- lanthanum magnesium oxide (La₃MgO) in Pm-3m: r2SCAN+rVV10 DOS at the Fermi level 0.70 per eV per atom
- lithium manganese tin sulfide (Li₂MnSnS₄) in Pc: r²SCAN hole effective mass at 18 degrees from the crystallographic c direction 3.2 m_e, hole effective mass at 18° from the a* axis 6.3 m_e, hole effective mass along b 7.0 m_e
- La₄Ag₃Au₂ intermetallic in P-3m1: r²SCAN PDOS(E_F) of lanthanum 5d orbitals per eV per atom of La 0.99, PDOS(E_F) of lanthanum 4f orbitals per eV per atom of La 0.14, PDOS(E_F) of silver 4d orbitals per eV per atom of Ag 0.048, PDOS(E_F) of gold 5d orbitals per eV per atom of Au 0.070
- Li3V2O2(PO4)2 in P-1: r2SCAN+U shifted to the HSE06 gap calculated offset of the absorption onset above the band gap 0.36 eV, threshold energy for direct absorption of 10 per micrometer 2.34 eV, direct absorption coefficient at 589 nm 0.00 per μm, η_max of an ideal 0.5 μm thick solar cell (direct transitions only) 12.2 %
- Cr2AsO6 in P42/mnm: r2SCAN+U shear modulus G 132 GPa, Young's modulus E 336 GPa, Poisson coefficient 0.27, density 5.36 g/cm^3, bulk modulus under hydrostatic loading 242 GPa, A^U 1.1
- lanthanum yttrium hafnium arsenide (La₂YHfAs₄) in P2/m: r2SCAN+rVV10 ε″ (interband, 0.5 eV) 2.9, ε″ (interband, 0.75 eV) 0.87, ε″ (interband, 1 eV) 0.56, ε″ (interband, 1.25 eV) 4.0, ε″ (interband, 1.5 eV) 6.6, ε″ (interband, 2 eV) 9.3
- Ta₄W₃Pd intermetallic in Pmmm: r²SCAN unscreened Drude plasma energy 4.58 eV, minimum principal-axis bare plasma energy ħω_p,min 4.35 eV, position of the lowest plasmon resonance 23.23 eV, plasmonic figure of merit −ε′/ε″ at 633 nm 0.18, α_s (opaque sample) 36 %, visible light transmission (VLT) through a 10 nm film 17 %
- NbBr₃Cl in C2/m: r2SCAN+rVV10 hole effective mass along b 5.4 m_e, hole effective mass at 3° from the a axis 34 m_e